According to r²SCAN+rVV10, polar orthorhombic (Pca21) ZrO2 ((001) growth plane, -3% biaxial strain) has a volume per cation site of 32.57 Å³, a mean polar displacement of the anions from their fluorite sites of 0.315 Å and a mean in-plane stress (positive if tensile) of -15.3 GPa. According to r²SCAN+rVV10, wurtzite Al0.75Sc0.25N doped with O (6.25% of anion sites), charge-compensated by cation vacancies (2.08% of cation sites) (σ = 0, Al35Sc12N45O3 SQS (one configuration), homogeneous P reversal, wurtzite → h-BN-like → inverted wurtzite) has a volume per cation site (at the transition state) of 21.34 Å³, a c/a ratio (at the transition state) of 1.287 and a calculated band gap (at the transition state) of 2.54 eV. According to r²SCAN+rVV10, wurtzite-structure GaN with 4.17% of its cation sites occupied by B (film orientation (0001), -2% biaxial strain, Ga46B2N48 simulation cell, one quasi-random structure) has a volume per cation site of 21.40 Å³, a c/a ratio of 1.679, a mean internal parameter u of 0.3715 and a mean in-plane stress (positive if tensile) of -10.0 GPa. According to r²SCAN+rVV10, layered hexagonal (held flat) Ga0.75Sc0.25N with compensating vacancies on 4.17% of the cation sites and compensating vacancies on 4.17% of the N sites (fully relaxed Ga34Sc12N46 supercell, one special quasi-random structure) has a volume per cation site of 22.84 Å³ and a c/a ratio of 1.336. At the r²SCAN+rVV10 level, wurtzite-structure AlN with 50% of its cation sites occupied by Sc (film orientation (0001), +2% biaxial strain, Al24Sc24N48 simulation cell, one quasi-random structure) shows a volume per cation site of 23.69 Å³, a c/a ratio of 1.330, a mean internal parameter u of 0.4478 and a mean in-plane stress (positive if tensile) of 2.3 GPa. According to r²SCAN+rVV10, polar orthorhombic (Pca21) ZrO2 with Ti on 6.25% of the cation sites ((001) film at +3% biaxial strain, one quasi-random Zr30Ti2O64 cell, uniform polarization reversal with oxygen crossing the cation planes, through Pbcm) has a volume per cation site (at the transition state) of 33.80 Å³ and a calculated band gap (at the transition state) of 2.96 eV. According to r²SCAN+rVV10, polar orthorhombic (Pca2_1) Hf0.5Zr0.5O2, Al on 6.25% of cation sites, compensating O vacancies on 1.56% of O sites, uncompensated O vacancies on 1.56% of O sites (no applied stress, one quasirandom Hf15Zr15Al2O62 supercell, lowest-energy route found for polarity inversion of 32 f.u., path unconstrained) (remark: the saddle is unconfirmed) has a volume per cation site (at the transition state) of 32.86 Å³ and a calculated band gap (at the transition state) of 1.79 eV. According to r²SCAN+rVV10, wurtzite-structure Al0.67Sc0.33N with 8.33% of its cation sites occupied by Y (film orientation (0001), +1% biaxial strain, Al28Sc16Y4N48 simulation cell, one quasi-random structure) has a volume per cation site of 24.20 Å³, a c/a ratio of 1.474, a mean internal parameter u of 0.4066 and a mean in-plane stress (positive if tensile) of 2.3 GPa. According to r²SCAN+rVV10, polar o-Hf0.5Zr0.5O2 with 6.25% of the cations replaced by Gd and 1.56% of the O sites left vacant as compensation (-2% biaxially strained (111) film, disorder represented by a single Hf15Zr15Gd2O63 SQS, concerted polarization flip, polar and spacer layers exchanging roles) (remark: 4f levels left out) has a volume per cation site (at the transition state) of 33.44 Å³ and a calculated band gap (at the transition state) of 4.00 eV. According to r²SCAN+rVV10, wurtzite-type Al0.75Sc0.25N doped with zinc on 2.08% of the cation sites and oxygen on 2.08% of the anion sites (fully relaxed Al35Sc12ZnN47O supercell, one special quasi-random structure) has a volume per cation site of 22.49 Å³, a c/a ratio of 1.557 and a mean internal parameter u of 0.3898. At the r²SCAN+rVV10 level, polar o-ZrO2 co-doped on the cation sublattice with In (3.12%) and Ta (3.12%) (cell relaxed to zero stress, single Zr30InTaO64 SQS, all units switched together through Pbcm, oxygen penetrating the cation planes) shows a volume per cation site (at the transition state) of 33.00 Å³ and a calculated band gap (at the transition state) of 4.28 eV. At the r²SCAN+rVV10 level, layered hexagonal AlN co-doped with 8.33 cat% B and 8.33 cat% Lu, held flat (fully relaxed Al40B4Lu4N48 supercell, one special quasi-random structure) shows a volume per cation site of 20.02 Å³ and a c/a ratio of 1.300. At the r²SCAN+rVV10 level, layered hexagonal phase of Al0.75Sc0.25N with a lanthanum cation fraction of 2.08%, constrained to stay flat (fully relaxed Al35Sc12LaN48 supercell, one special quasi-random structure) shows a volume per cation site of 21.66 Å³ and a c/a ratio of 1.256. At the r²SCAN+rVV10 level, polar orthorhombic (Pca21) ZrO2 with Gd on 6.25% of the cation sites and compensating vacancies on 1.56% of the O sites ((001) film at -2% biaxial strain, one quasi-random Zr30Gd2O63 cell, uniform polarization reversal with the polar and spacer layers swapping roles) (remark: 4f levels left out) shows a volume per cation site (at the transition state) of 33.43 Å³ and a calculated band gap (at the transition state) of 4.28 eV. According to r²SCAN+rVV10, layered hexagonal phase of GaN with an ytterbium cation fraction of 25%, constrained to stay flat (fully relaxed Ga36Yb12N48 supercell, one special quasi-random structure) has a volume per cation site of 24.40 Å³ and a c/a ratio of 1.357. At the r²SCAN+rVV10 level, rock-salt GaN co-doped with 16.7 at.% Zn and 16.7 at.% Hf (cation basis) (fully relaxed Ga32Zn8Hf8N48 supercell, one special quasi-random structure) shows a volume per cation site of 19.92 Å³. At the r²SCAN+rVV10 level, polar orthorhombic (Pca21) Hf0.5Zr0.5O2 with Sc on 6.25% of the cation sites and compensating vacancies on 1.56% of the O sites (clamped to the polar phase's (001) plane at -1% biaxial strain, in its own lowest orientation, one quasi-random Hf15Zr15Sc2O63 cell) shows a volume per cation site of 33.05 Å³ and a mean in-plane stress (positive if tensile) of -4.8 GPa. According to r²SCAN+rVV10, wurtzite-structure AlN with 33.3% of its cation sites occupied by Sc (σ = 0, Al32Sc16N48 SQS (one configuration), homogeneous P reversal, wurtzite → h-BN-like → inverted wurtzite) has a volume per cation site (at the transition state) of 21.99 Å³, a c/a ratio (at the transition state) of 1.293 and a calculated band gap (at the transition state) of 2.03 eV. At the r²SCAN+rVV10 level, polar orthorhombic (Pca21) Hf0.5Zr0.5O2 with Ti on 25% of the cation sites (fully relaxed Hf12Zr12Ti8O64 supercell, one special quasi-random structure) shows a volume per cation site of 32.36 Å³ and a mean polar displacement of the anions from their fluorite sites of 0.263 Å. According to r²SCAN+rVV10, polar orthorhombic (Pca21) ZrO2 with Sr on 3.12% of the cation sites and compensating vacancies on 1.56% of the O sites ((111) film at +2% biaxial strain, one quasi-random Zr31SrO63 cell, uniform polarization reversal with the polar and spacer layers swapping roles) has a volume per cation site (at the transition state) of 34.70 Å³ and a calculated band gap (at the transition state) of 4.17 eV. According to r²SCAN+rVV10, polar orthorhombic (Pca21) HfO2 with Ba on 3.12% of the cation sites and compensating vacancies on 1.56% of the O sites ((111) film at -2% biaxial strain, one quasi-random Hf31BaO63 cell) has a volume per cation site of 32.60 Å³, a mean polar displacement of the anions from their fluorite sites of 0.305 Å and a mean in-plane stress (positive if tensile) of -8.7 GPa. According to r²SCAN+rVV10, polar o-ZrO2 with 6.25% of the cations replaced by Sc and 1.56% of the O sites left vacant as compensation ((001) film, εxx = εyy = +1%, single SQS cell (Zr30Sc2O63), lowest unconstrained switching pathway found, 32 f.u. switched) has a volume per cation site (at the transition state) of 34.56 Å³ and a calculated band gap (at the transition state) of 4.10 eV. At the r²SCAN+rVV10 level, the tetragonal P42/nmc phase of HfO2 with Y (12.5% of cation sites) and Si (6.25% of cation sites), charge-balanced by vacancies on 3.12% of the O sublattice (fully relaxed Hf26Y4Si2O62 supercell, one special quasi-random structure) shows a volume per cation site of 33.30 Å³. At the r²SCAN+rVV10 level, antipolar orthorhombic (Pbca) HfO2 (clamped to the polar phase's (111) plane at -1% biaxial strain, in its own lowest orientation) shows a volume per cation site of 32.57 Å³ and a mean in-plane stress (positive if tensile) of -3.5 GPa.